Calculated properties

When MnBi12O20 in #5 is calculated with r2SCAN+U and PBEsol+U, the strongest infrared line wavenumber is 314 1/cm, the integrated intensity of the strongest infrared absorption band is 1987 km/mol, the total infrared absorption intensity is 34769 km/mol and the highest polar longitudinal optical phonon frequency is 706 1/cm. When ScBaS2F in #123 is calculated with r²SCAN, the strongest infrared line wavenumber is 183 1/cm, the integrated intensity of the strongest infrared absorption band is 1417 km/mol, the total infrared absorption intensity is 3609 km/mol and the highest polar longitudinal optical phonon frequency is 471 1/cm. We ran r²SCAN on K2LiN3H6 in #84 and found that its strongest infrared line wavenumber is 409 1/cm, its integrated intensity of the strongest infrared absorption band is 407 km/mol, its total infrared absorption intensity is 2609 km/mol and its highest polar longitudinal optical phonon frequency is 3456 1/cm. When CrBa2O4 in #14 is calculated with r2SCAN+U and HSE06, the strongest infrared line wavenumber is 677 1/cm, the integrated intensity of the strongest infrared absorption band is 1074 km/mol, the total infrared absorption intensity is 5368 km/mol and the highest polar longitudinal optical phonon frequency is 815 1/cm. When RhSF in #156 is calculated with r2SCAN+rVV10 and r2SCAN, the strongest infrared line wavenumber is 254 1/cm, the integrated intensity of the strongest infrared absorption band is 701 km/mol, the total infrared absorption intensity is 838 km/mol and the highest polar longitudinal optical phonon frequency is 472 1/cm. We ran r²SCAN on Al4Y2Sr6O15 in #5 and found that its strongest infrared line wavenumber is 779 1/cm, its integrated intensity of the strongest infrared absorption band is 1478 km/mol, its total infrared absorption intensity is 18343 km/mol and its highest polar longitudinal optical phonon frequency is 928 1/cm. When RhCuCaF6 in #102 is calculated with r²SCAN, the strongest infrared line wavenumber is 450 1/cm, the integrated intensity of the strongest infrared absorption band is 923 km/mol, the total infrared absorption intensity is 2664 km/mol and the highest polar longitudinal optical phonon frequency is 521 1/cm. We ran r2SCAN+U and HSE06 on Cr2S3O12 in #148 and found that its strongest infrared line wavenumber is 1090 1/cm, its integrated intensity of the strongest infrared absorption band is 5547 km/mol, its total infrared absorption intensity is 17182 km/mol and its highest polar longitudinal optical phonon frequency is 1297 1/cm. We ran r²SCAN on Ga2Sr3P4 in #15 and found that its strongest infrared line wavenumber is 255 1/cm, its integrated intensity of the strongest infrared absorption band is 1093 km/mol, its total infrared absorption intensity is 4596 km/mol and its highest polar longitudinal optical phonon frequency is 358 1/cm. When VNbMg2O6 in #146 is calculated with r2SCAN+U and HSE06, the strongest infrared line wavenumber is 205 1/cm, the integrated intensity of the strongest infrared absorption band is 2474 km/mol, the total infrared absorption intensity is 12282 km/mol and the highest polar longitudinal optical phonon frequency is 808 1/cm. When orthorhombic TiDy2O5 is calculated with r²SCAN, the strongest infrared line wavenumber is 340 1/cm, the integrated intensity of the strongest infrared absorption band is 1487 km/mol, the total infrared absorption intensity is 7937 km/mol and the highest polar longitudinal optical phonon frequency is 885 1/cm. When VTiO4 in #12 is calculated with PBEsol+U, the strongest infrared line wavenumber is 471 1/cm, the integrated intensity of the strongest infrared absorption band is 3005 km/mol, the total infrared absorption intensity is 11290 km/mol and the highest polar longitudinal optical phonon frequency is 1010 1/cm. When RhF4 in #43 is calculated with PBEsol+U, the strongest infrared line wavenumber is 503 1/cm, the integrated intensity of the strongest infrared absorption band is 378 km/mol, the total infrared absorption intensity is 1198 km/mol and the highest polar longitudinal optical phonon frequency is 703 1/cm. We ran r²SCAN on Hf2ON2 in #1 and found that its strongest infrared line wavenumber is 290 1/cm, its integrated intensity of the strongest infrared absorption band is 816 km/mol, its total infrared absorption intensity is 7836 km/mol and its highest polar longitudinal optical phonon frequency is 797 1/cm. We ran r²SCAN on Na4NpO4(OH)3·2H2O in #2 and found that its strongest infrared line wavenumber is 2653 1/cm, its integrated intensity of the strongest infrared absorption band is 2264 km/mol, its total infrared absorption intensity is 14631 km/mol and its highest polar longitudinal optical phonon frequency is 3747 1/cm. When AgC6F5 in #63 is calculated with r2SCAN+rVV10 and r2SCAN, the strongest infrared line wavenumber is 1440 1/cm, the integrated intensity of the strongest infrared absorption band is 974 km/mol, the total infrared absorption intensity is 2815 km/mol and the highest polar longitudinal optical phonon frequency is 1642 1/cm. When MgSO4 in Cmcm is calculated with r²SCAN, the strongest infrared line wavenumber is 1036 1/cm, the integrated intensity of the strongest infrared absorption band is 895 km/mol, the total infrared absorption intensity is 3711 km/mol and the highest polar longitudinal optical phonon frequency is 1301 1/cm. We ran r2SCAN+U and HSE06 on InGaCr2O6 in R3 and found that its strongest infrared line wavenumber is 497 1/cm, its integrated intensity of the strongest infrared absorption band is 2953 km/mol, its total infrared absorption intensity is 7775 km/mol and its highest polar longitudinal optical phonon frequency is 711 1/cm. We ran r2SCAN+rVV10 and r2SCAN on Ge4SeS3 in #2 and found that its strongest infrared line wavenumber is 222 1/cm, its integrated intensity of the strongest infrared absorption band is 788 km/mol, its total infrared absorption intensity is 3636 km/mol and its highest polar longitudinal optical phonon frequency is 325 1/cm. We ran r²SCAN on Bi2B8O15 in #4 and found that its strongest infrared line wavenumber is 1259 1/cm, its integrated intensity of the strongest infrared absorption band is 3271 km/mol, its total infrared absorption intensity is 26107 km/mol and its highest polar longitudinal optical phonon frequency is 1558 1/cm. When FeCuLa2O6 in #148 is calculated with r2SCAN+U and HSE06, the strongest infrared line wavenumber is 335 1/cm, the integrated intensity of the strongest infrared absorption band is 4197 km/mol, the total infrared absorption intensity is 10670 km/mol and the highest polar longitudinal optical phonon frequency is 637 1/cm. We ran r²SCAN on Li2O2 in #187 and found that its strongest infrared line wavenumber is 535 1/cm, its integrated intensity of the strongest infrared absorption band is 490 km/mol, its total infrared absorption intensity is 1318 km/mol and its highest polar longitudinal optical phonon frequency is 715 1/cm. When MnOF in #12 is calculated with r2SCAN+U and HSE06, the strongest infrared line wavenumber is 643 1/cm, the integrated intensity of the strongest infrared absorption band is 944 km/mol, the total infrared absorption intensity is 2007 km/mol and the highest polar longitudinal optical phonon frequency is 839 1/cm. When AgTaO7Se2 in #63 is calculated with r2SCAN+rVV10 and r2SCAN, the strongest infrared line wavenumber is 483 1/cm, the integrated intensity of the strongest infrared absorption band is 3637 km/mol, the total infrared absorption intensity is 12516 km/mol and the highest polar longitudinal optical phonon frequency is 883 1/cm.